- ordered Cd$_{0.6}$Zn$_{0.4}$Te in I-4m2: PBEsol directional harmonic mean hole mass ⟨1/m$_h$*⟩⁻¹ 0.154 m_0, Voigt–Reuss–Hill shear modulus 17.14 GPa, Hill-averaged Young's modulus 45.58 GPa, C$_{11}$ 71.31 GPa, C$_{12}$ 24.12 GPa
- BaLaZnNbO$_6$ in P1: HSE06 computed largest eigenvalue gap in the neighborhood of the Fermi level 4.938 eV, computed E$_{LUMO}$ − E$_{HOMO}$ 4.938 eV
- Hf$_3$ZrSe$_4$H$_8$ in R3m: r²SCAN (remark: doubtful) electron effective mass 0.33 m_0
- Ga$_2$Se$_2$Te in I4$_1$md, Au incorporated on the Ga sublattice, substitution level 1/16: DD-r2SCANH computed largest eigenvalue gap in the neighborhood of the Fermi level 1.940 eV